Simulation summary

With r²SCAN ΔSCF on r²SCAN+rVV10 geometries, we obtain for a surface Ru atom (bonded to H, 6 Al and 4 Ru; level with the adsorbate-free surface's top heavy atom) beside reacted (benzene)(1,3-cyclohexadiene)ruthenium (split into C12H13Ru (on Al and Ru) and H (on Ru)) on clean RuAl(110) slab (1.00 nm⁻² coverage) (remark: its lab check passed, but had no case like this; other products may be lower) a Ru 3d5/2 binding energy shift relative to the substrate peak of -0.05 eV, an initial-state contribution to the substrate-referenced ruthenium 3d5/2 binding-energy shift of 0.06 eV and a Ru 3d5/2 core-level shift from the substrate line (final-state part only) of -0.11 eV.